{"compound": "trigonal LiZrSe2", "space_group": "P-3m1", "system": "(11-20) surface, t_film = 11.0 Å", "method": "mBEEF", "average DOS within approximately ±0.2 eV of the Fermi level [states/eV per atom]": 0.354}